Computed values

Formula  Symmetry  System  Method  Remark  Energy of substitution [eV]
PdNi₅  C2/m  Ag-on-Ni substitution (Ag_Ni) (next to 9 Ni and 3 Pd), substitution level 1/30  PET-OMat-S (machine-learned potential)  -  0.71
Zn4SO3  P-43m  N substituting for O, 1 in 12  GGA-PBE  doubtful  4.25
SnC  P6₃mc  B-on-C substitution (B_C) (site 2 of 3), substitution level 1/24  r2SCAN meta-GGA  -  0.40
willemite-II Si₃N₄  -  S-on-N substitution (S_N), substitution level 1/16  DFT-LDA  doubtful: it includes the strain energy of another functional's geometry  5.22
RbNaH2O2  Pm  N substituting for O (5-fold site), under +1% of biaxial strain in the (001) plane (on the ordered crystal's own axes), 1 in 12  r2SCAN meta-GGA  doubtful: it includes the strain energy of another functional's geometry  4.67
MgCoGeO₄  Imma  Al-on-Ge substitution (Al_Ge), substitution level 1/4  GGA-PBEsol  -  -3.11
TiSi  Cmmm  Ta-on-Ti substitution (Ta_Ti), substitution level 1/16  MACE-MPA-0 (machine-learned potential)  -  0.66
SnSi₄C₅  I4̄m2  N-on-C substitution (N_C) (site 3 of 3), substitution level 1/25  GGA-PBEsol  doubtful  -0.86